Simulation summary

Hg substituting for Na in nitratine (NaNO3) (R-3c) (1 in 8) was studied in DFT (PBE), where its total spin magnetic moment of the cell equals 0.998 μ_B and its maximum spin magnetic moment on a single atom equals 0.392 μ_B. A substitutional Bi impurity at the Sn site in tetragonal ordered Si₀.₅Ge₀.₂₅Sn₀.₂₅ (P4̄m2, no. 115) (+2% (001) epitaxial strain, dopant fraction 1/8) was studied in DFT (LDA) (remark: doubtful: it includes the strain energy of another functional's geometry), where its energy of substitution equals 0.97 eV. tetragonal RuTaN (P4/nmm, no. 129) was studied in DFT (PBE), where its lowest optical phonon frequency at Γ (imaginary shown as negative) equals 60.41 1/cm. trigonal Mo₅WTaP₇ (P3m1, no. 156) was studied in DFT (r2SCAN), where its density of electronic states g(E) within roughly 0.4 eV on either side of the Fermi level equals 0.365 states/eV per atom. A (100) slab of monoclinic PdCoGeSi (P2₁, no. 4) (slab thickness = 9.4 Å) was studied in DFT (PBEsol), where its nearest-neighbor distance averaged over all atoms equals 2.378 angstrom, its separation of the film's two opposite outermost atomic planes equals 7.856 angstrom and its min. internuclear distance equals 2.298 angstrom. Within PET-OMat-S (machine-learned potential), a neutral vacant Sn site in trigonal SnPb₂Se₃ (P3̄m1, no. 164) (24-atom supercell, elemental reference states) is found to have a defect formation enthalpy ΔH_f of 1.41 eV. trigonal Cd₂MgSeTe₂ (P3m1, no. 156) was studied in WC, where its conduction-band effective mass equals 0.09 m₀. A neutral N-on-C antisite in Na5C3N6 (Im-3m) (28-atom cell, from the pure elements) was studied in DFT (PBE), where its defect formation enthalpy ΔH_f equals -0.25 eV.